DFT results

At the DD-PBE0 on HSE06 geometries level, Sb on Hf's site in HfZrO4 (Pc) (polar orthorhombic phase, Hf and Zr in alternate (001) planes, charge -2, spin 1/2, about C1 symmetry, nucleus: Hf with 7 O at 2.01 to 2.22 Å, 3.44 Å from the atom with the most spin) (remark: hardly checked against measurements for such a metal; this charge is never the stable one; a lower, rearranged state exists; the isotropic part lacks core polarization) shows an isotropic component of the ¹⁷⁷Hf hyperfine tensor of 14.2 MHz and a ¹⁷⁷Hf anisotropic hyperfine parameter b (A∥ = a + 2b) of -0.75 MHz.
According to DD-PBE0 on HSE06 geometries, a Ni interstitial in monoclinic hafnium oxide (P2_1/c, #14) (charge +1, spin 1/2, about Ci symmetry, nucleus: Hf with 7 O at 2.04 to 2.25 Å, 3.78 Å from the atom with the most spin, mean of 2 alike) (remark: hardly checked against measurements for such a metal; the isotropic part lacks core polarization) has an isotropic component of the ¹⁷⁷Hf hyperfine tensor of 1.31 MHz and a ¹⁷⁷Hf anisotropic hyperfine parameter b (A∥ = a + 2b) of 0.33 MHz.
According to HSE, B on Si's site in HfSiO4 (I41/amd) (charge +1, spin 1, about C2v symmetry, nucleus: Hf with 8 O at 2.05 to 2.32 Å, 2.32 Å from the atom with the most spin, mean of 2 alike) (remark: a lower, rearranged state exists; the isotropic part lacks core polarization) has an isotropic component of the ¹⁷⁷Hf hyperfine tensor of -5.44 MHz and a ¹⁷⁷Hf anisotropic hyperfine parameter b (A∥ = a + 2b) of -0.35 MHz.